With r²SCAN+rVV10//rev-vdW-DF2, we obtain for the reaction MoF6* → MoF5* + F* on Mo(110) precovered with 10.7 NH per nm² (1.12 nm² cell) (remark: the same calculation in rev-vdW-DF2 missed its lab check on clean surfaces' barriers; any barrier to entering the layer is left out; DFT didn't follow the whole path) an apparent activation energy relative to the gas-phase reactant of -2.44 eV.
With ωB97X-D3(BJ), we obtain for gaseous W(CO)4(NCMe)⁻ (doublet, anion of: (acetonitrile)tetracarbonyltungsten) a largest C–W–N bond angle of 172 deg.